First-principles data

Task: estimate the LAK on r2SCAN geometries result for an O atom (bonded to 1 In, 1 Ga and 2 Zn; 3.36 Å from the defect) at interstitial H (charge -1; as a hydroxyl; nearest metals Zn at 2.2 Å, Zn at 2.3 Å, Ga at 2.4 Å, In at 2.7 Å and In at 3.0 Å) in amorphous InGaZnO4 (remark: such values missed their lab check; a learned potential made the glass; it may ionize in a larger cell; metals trap two of the electrons, and in HSE06 such forms are almost never as stable as charge +1; includes a lasting rearrangement of the glass; the sign means little, as η is near 1).
Answer: electric quadrupole coupling constant C_Q of the O-17 nucleus 2.23 MHz